## CaF5La (I-4m2, #119)
r²SCAN results
density ρ: 5.01 g cm⁻³
decomposition energy (negative if stable): 77 meV per atom
atomization energy per atom: 5.80 eV per atom